Simulation summary

p(2×1)-O/Mo(110) (0.5 ML, threefold hollow), intact adsorbed PH3, coverage 0.89 per nm²; r2SCAN on r2SCAN+rVV10 geometries; adsorbate-modified work function 4.50 eV
monoclinic InGaZnO4 (P2/m, no. 10), pair made of a silicon atom occupying a gallium lattice site and a lithium atom occupying a zinc lattice site, Ga and Zn ordered in rows, charge +1, spin 1/2, about C1 symmetry, nucleus: O with 2 Ga at 1.86 to 2.08 Å and 2 Zn at 2.04 to 2.05 Å, 2.68 Å from the atom with the most spin; HSE06; isotropic hyperfine interaction with the oxygen-17 nucleus -3.10 MHz; anisotropic ¹⁷O hyperfine coupling constant b (A∥ = a + 2b) -7.61 MHz; nuclear quadrupole coupling constant of ¹⁷O -2.72 MHz; EFG asymmetry parameter η 0.40; Voronoi spin population of the atom 0.039 electrons; s-orbital spin population in the atom's PAW sphere 0.001 electrons
HfCp(NMe2)3 adsorbed on α-cristobalite SiO2(101) with 4.9 Si-CH3 per nm², coverage 0.61 per nm², intact; r2SCAN+rVV10; surface deformation energy 0.05 eV; deformation energy of the adsorbate 0.02 eV; interaction energy between the deformed adsorbate and the deformed surface -0.69 eV; ΔEc,nl on adsorption (nonlocal dispersion term) -0.52 eV
Al(C2H5)3* + RuF5* → Al(C2H5)3F* + RuF4* on RuAl(100) (Al termination); RPBE//rev-vdW-DF2 (remark: a lower minimum lies just before the saddle; only an estimate, as no saddle converged; further bonds break past the saddle); ETS − EIS, with the reactants adsorbed separately as the initial state 0.29 eV
gaseous MnH, name: manganese monohydride; PBE0-D3(BJ)//ωB97X-D3(BJ) (remark: not checked against measurements); anion vertical detachment energy 0.69 eV
amorphous Si3N4 with 4.3×10¹⁴ cm⁻² NH2 and 4.3×10¹⁴ cm⁻² NH, methylsilane adsorbed, 1.16 nm² cell; transition-state theory on r2SCAN+rVV10 (remark: not checked against measurements; one patch of a glass that a learned potential made; the slab has a lower form); Ea(molecular desorption, 250 °C) in the Arrhenius rate law 0.29 eV; log10 A (s⁻¹), molecular desorption, 250 °C 15.8; log10 of the rate constant for non-dissociative desorption in s⁻¹ at 150 °C 12.3; log10 of the rate constant for non-dissociative desorption in s⁻¹ at 250 °C 13.0
monoclinic (P21/c) ZrO2 with Ce on 3.12% of the cation sites, stress-free, one quasi-random Zr31CeO64 cell; LDA (remark: not checked against measurements); average ion-clamped dielectric constant ε∞ 5.37
(100) surface of HfF4, reaction Hf* + 4 F* + 3 SiH4(g) → Hf vacancy + HfH3F(g) + 3 SiH3F(g) at a top Hf atom (originally bonded to 6 F), 1.52 nm² cell; ωB97M-V//r2SCAN+rVV10 (remark: r2SCAN+rVV10 missed its lab check on which materials etch); ΔE_rxn per atom removed (overall reaction) 6.91 eV
gas-phase ion-pair formation e⁻ + Nb(NtBu)(NEt2)2 → Nb(NEt2)2⁺ (rearranged) + NtBu⁻ + e⁻; ωB97M-V//ωB97X-D3(BJ) (remark: not checked against measurements); thermochemical onset at 0 K 10.54 eV
the reaction BH3* + Cl* → BH2* + HCl* on Rh(111); harmonic transition-state theory on RPBE//rev-vdW-DF2 (remark: probably too high; only an estimate, as no saddle converged); log10 of the forward rate constant in site⁻¹ s⁻¹ at 200 °C and unit coverages 2.5; log10 of the forward rate constant in site⁻¹ s⁻¹ at 300 °C and unit coverages 4.8; log10 of the forward rate constant in site⁻¹ s⁻¹ at 400 °C and unit coverages 6.5; log10 of the reverse rate constant in s⁻¹ at 300 °C, per site at unit coverages 11.9
hexagonal ZrCo3B2 (P6/mmm, no. 191), r2SCAN structure; LAK + Boltzmann transport with a constant relaxation time (remark: the same calculation in r2SCAN missed its lab check on Hall coefficients for a constant mean free path; the lattice has imaginary phonons at 295 K in one or more functionals; the mean Hall coefficient's sign depends on the scattering that is assumed; so anisotropic that a polycrystal's value can lie far from the mean); low-field Hall coefficient R0 for H ∥ a at T = 295 K 1.14 ×10⁻¹⁰ m³/C; ordinary Hall resistivity per unit field ρH/B at 295 K for weak B along c (negative for electron-like conduction) -0.392 ×10⁻¹⁰ m³/C; low-field ordinary Hall constant at 295 K, averaged over field directions (positive if hole-like) 0.628 ×10⁻¹⁰ m³/C
Y in place of Zr paired with a vacancy of O at the 180° domain wall on (100) in polar orthorhombic (Pca21) ZrO2, with the tetragonal pattern kept and the polar layers in register, charge +1, defect at (0, 0, 0) and (0.25, -0.25, 0.25) of the non-polar parent's cell, 3-fold O site, one defect per 51 Å² of wall; LDA on r2SCAN+rVV10 geometries (remark: not checked against measurements; the defect changes its form as the wall passes; a layer can be half reversed, so the wall's places are only nominal; the wall slides freely from some places; the fixed cell favours places midway through a step; the wall is held partway through a step, so it depends on the defects' spacing; uncorrected for its images' field, which can attract the wall); defect-to-DW binding energy (positive means attraction) 0.458 eV
the reaction CH3CH(CH3)NC(CH2)NCH(CH3)CH3* → CH3CH(CH3)NCCH2* + CH3CH(CH3)N* on Si-terminated CoSi2(111); r2SCAN+rVV10//rev-vdW-DF2 (remark: not checked against measurements); reaction energy at infinite separation of the adsorbed species -0.19 eV
substrate-free TiO2 film (tetragonal rutile, P42/mnm) with (110) orientation and 4 layers of cations, 2×1 cell, with 1 NH3 taken up on each face per 38 Å² cell; r2SCAN+rVV10 (remark: not checked against measurements; sensitive to the arrangement of H; the k-mesh can miss a band edge); ionisation energy (mean of both faces) 5.82 eV; average electron affinity (EA) of the top and bottom surfaces 3.36 eV; calculated band gap Eg (counting any surface states) 2.46 eV
O vacancy with added H near the amorphous Al2O3/amorphous InGaZnO4 interface, 0.6 Å into the amorphous Al2O3 from interface 1; HSE06 (remark: one site in one model; shallow levels aren't counted; the passivant doesn't stay bonded at the defect; its depth differs with its charge); q for E_VBM ≤ EF ≤ E_CBM in a-InGaZnO4 3 e
gas-phase reaction InH3 + NH3 → InH2(NH2) + H2; PBE0-D3(BJ) (remark: not checked against measurements); ΔrH(298 K) -4.4 kJ mol⁻¹; reaction entropy ΔSr (298 K, 1 bar) -9 J/(mol K)
HfZrO4 (Pc), Al on Hf's site, polar orthorhombic phase, Hf and Zr in alternate (001) planes, charge +1, spin 1, about C1 symmetry, nucleus: O with 1 Al at 1.88 Å and 2 Zr at 2.06 to 2.22 Å, 2.61 Å from the atom with the most spin; PBEsol on HSE06 geometries (remark: a lower, rearranged state exists); isotropic hyperfine interaction with the oxygen-17 nucleus -3.70 MHz; anisotropic ¹⁷O hyperfine coupling constant b (A∥ = a + 2b) -7.44 MHz; Voronoi spin population of the atom 0.103 electrons
(N, F) co-doped SrTiO3 perovskite (1 N and 1 F on O sites per 4 f.u.), lowest arrangement found, stress-free, space group P1, pseudocubic axes a ≤ b ≤ c; PBEsol (remark: the same calculation in r2SCAN+rVV10 missed its lab check; functionals give different space groups; the cell is polar, so this may be a frozen ferroelectric's response; omits the quantum motion that keeps real SrTiO3 non-polar); soft TO mode frequency for E ∥ a 112 cm^-1; wavenumber of the soft transverse optical phonon polarised along b 141 cm^-1; c-axis soft-mode frequency 120 cm^-1; soft-mode dielectric strength normalised to the sum over all polar phonons (E ∥ a) 0.12; b-axis soft-mode contribution normalized to the b-axis ionic dielectric constant 0.20; soft-mode fraction of the ionic dielectric constant along c 0.17
amorphous InGaZnO_x (In/Ga/Zn molar ratio 3/1/2), O atom (bonded to 2 In and 1 Zn; 3.46 Å from the defect) at interstitial H (charge -1; as a hydroxyl; nearest metals Zn at 2.2 Å, In at 2.4 Å, In at 2.6 Å, In at 2.7 Å and Ga at 3.0 Å); HSE06 on r2SCAN geometries (remark: such values missed their lab check; a learned potential made the glass; metals trap two of the electrons, and in HSE06 such forms are almost never as stable as charge +1); ¹⁷O NMR quadrupolar coupling parameter C_Q 5.00 MHz
bare (111)-oriented aluminum surface, Cl atom (bonded to Al of the surface) of the adsorbed product of the step MoCl5 → MoCl4* + Cl*, coverage 0.91 per nm²; PBEsol ΔSCF on r2SCAN+rVV10 geometries (remark: its lab check passed, but had no case like this; the product may have lower forms); Fermi-referenced Cl 2p3/2 XPS binding energy calibrated to a single measured peak 198.09 eV
the reaction SiClCH3* → CH3* + SiCl* on Si-terminated TiSi(210) (axes b < c < a); harmonic transition-state theory on RPBE//rev-vdW-DF2; log10 of the rate constant of the forward reaction in s⁻¹ at 200 °C -2.0; log10 of the rate constant of the forward reaction in s⁻¹ at 300 °C 0.7; log10 of the rate constant of the forward reaction in s⁻¹ at 400 °C 2.5; log10 of the reverse rate constant in s⁻¹ at 300 °C, per site at unit coverages 9.5
hexagonal MoC (P-6m2, no. 187), copper atom occupying a carbon lattice site; r2SCAN (remark: not checked against measurements); dissolution energy of Cu with bulk Cu and diamond as reference states 5.65 eV
the gas-phase abstraction Rh(MeCp)(chd) + H → Rh(cyclo[C(CH2)CHCHCHCH])(chd) + H2, chd: 1,3-cyclohexadiene; PBE0-D3(BJ)//ωB97X-D3(BJ) (remark: the same calculation in ωB97M-V missed its lab check on activation energies); ΔH‡(298 K) relative to separated reactants on the doublet surface 12.1 kJ mol⁻¹
gas-phase reaction HfI4 + SiH(OSiH3)3 → Hf(Si(OSiH3)3)I3 + HI, second reactant: a molecular model of a hydride; surface modeled: silica; ωB97M-V//ωB97X-D3(BJ) (remark: not checked against measurements; the saddle lies below the separated products; another of the model's groups binds in the highest saddle, which may lie too low); enthalpic barrier at 298 K from infinitely separated reactants along the singlet reaction path 176.2 kJ mol⁻¹
AlAs, antimony atom occupying an arsenic lattice site, neutral, 1e20 defects/cm³; HSE06 (partly with r2SCAN force constants) + T-matrix and Boltzmann transport (remark: the same calculation in r2SCAN missed its lab check); phonon thermal conductivity at 300 K with mean free paths limited to 20 nm by boundary scattering 7.99 W m-1 K-1; phonon thermal conductivity at 300 K with mean free paths limited to 100 nm by boundary scattering 18.3 W m-1 K-1; phonon thermal conductivity at 300 K with mean free paths limited to 1000 nm by boundary scattering 35.3 W m-1 K-1
monoclinic ordered In0.125Al0.875N (Cm, no. 8), bismuth atom occupying an aluminum lattice site, an ordered alloy, on the 2a site with 4 N neighbours at a mean 1.91 Å; HSE06 (remark: spin-orbit coupling matters here, and is left out; the host's gap may be too narrow); (2+/+) thermodynamic transition level above the valence band edge 1.61 eV; (2+/+) thermodynamic transition level below the conduction band edge 2.94 eV; (+/0) thermodynamic transition level above the valence band edge 2.24 eV; (+/0) thermodynamic transition level below the conduction band edge 2.31 eV; (0/−) thermodynamic transition level above the valence band edge 4.43 eV; (0/−) thermodynamic transition level below the conduction band edge 0.12 eV
isolated Al⁰–Sc⁰ atom pair, lowest electronic state found, relative to the separate atoms; scalar-relativistic LDA (remark: not checked against measurements); two-body interaction energy at 0.45 Å separation 852.0 eV; two-body interaction energy at 0.5 Å separation 627.9 eV; two-body interaction energy at 0.6 Å separation 367.8 eV; two-body interaction energy at 0.7 Å separation 235.5 eV; two-body interaction energy at 0.8 Å separation 160.7 eV; two-body interaction energy at 0.9 Å separation 109.6 eV
the reaction CH3CHCH2* → CH3CHCH* + H* on Si-terminated TaSi2(10-12); optB88-vdW//rev-vdW-DF2 (remark: not checked against measurements); reaction energy at infinite separation of the adsorbed species -0.14 eV
vacuum-separated ZrO2 (-111) slab containing 6 cation layers and constructed from the monoclinic structure (space group P21/c), bare, doped with 2 La for Zr and 1 O vacancy per 44 Å² cell, dopants in the outermost cation layer; r2SCAN+rVV10 (remark: not checked against measurements); average effective coordination number (ECN) of lanthanum atoms 5.45; average bond length around lanthanum 2.363 angstrom; mean QTAIM charge of La 2.13 e; shortest La–La distance 3.65 angstrom; minimum distance between La and the oxygen vacancy 1.99 angstrom; mean per-bond change in bond vector at large distances from the dopants 0.01 angstrom
tetragonal CuAl2 (I4/mcm, no. 140), isolated 1.41 nm thick (110) slab, 13 atomic layers, both faces Al-terminated and cut 1.35 Å above the next Al layer, 300 K, current along [1-1-1]; RPBE on rescaled r2SCAN geometries (remark: not checked against measurements); ballistic conductance normalised to width 14.2 G₀/nm; G_ballistic/A 0.764 ×10¹⁵ S/m²; (G_bal/A)/(G_bal/A)_bulk 0.787; σ/σ_bulk (same constant τ) 0.637
monoclinic Ga2O3, nickel atom occupying a gallium lattice site, charge 0, spin 1/2, on the Ga site with 6 O at a mean 2.00 Å, about C1 symmetry, nucleus: O with 2 Ga at 1.81 to 1.90 Å and 1 Ni at 2.03 Å, 2.03 Å from the atom with the most spin; r2SCAN on HSE06 geometries; nuclear quadrupole coupling constant of ¹⁷O 5.07 MHz; Voronoi spin population of the atom 0.103 electrons
Si-substituted Pca2₁ HfO2, 6.25% of cation sites, (001) film at 0% biaxial strain, one quasi-random Hf30Si2O64 cell, single domain, axis 1 the long one and 3 along the polarization as counted from fluorite; PBEsol (remark: not checked against measurements); elastic constant C44 81 GPa; elastic constant C55 49 GPa; elastic constant C66 97 GPa